## amorphous SiO₂ with a surface OH density of 4.1 nm⁻², band of the Si-O stretch of OH bonded to Si (mixed with the motion of the slab's own bonds; the 3rd highest in wavenumber of 3 such; one mode per cell) at the reacting site after the step O-H* + HfCl4 → O-HfCl3* + HCl, A_cell = 1.5 nm²
r2SCAN+rVV10 results
remark: not checked against measurements; one small patch, and a learned potential made the glass; the product may have lower forms
infrared intensity (per cell, field normal to the surface): 1.9 km/mol

## adsorbate-free Si(100) with tilted dimers in a p(2×2) arrangement, band of the rock of CH2 bonded to C and N (mixed with the rock of CH3 bonded to C; 4 modes per cell) at the reacting site after the step Hf(NEtMe)4 → Hf(NEtMe)3* + NEtMe*, A_cell = 1.2 nm²
r2SCAN+rVV10 results
remark: not checked against measurements; the product may have lower forms
infrared intensity (per cell, field normal to the surface): 2.4 km/mol

## β-Si₃N₄(0001) with surface densities of 6.0 nm⁻² for NH₂ and 6.0 nm⁻² for NH, band of the Ru-C stretch of CH bonded to two C and Ru (mixed with the skeletal bend at CH bonded to two C and Ru; one mode per cell) at the reacting site after the step Ru(chd)(CO)3 → Ru(chd)(CO)2* + CO (chd = 1,3-cyclohexadiene), A_cell = 1.5 nm²
DFT (PBEsol) results
remark: not checked against measurements; the product may have lower forms
infrared intensity (per cell, field normal to the surface): 0.2 km/mol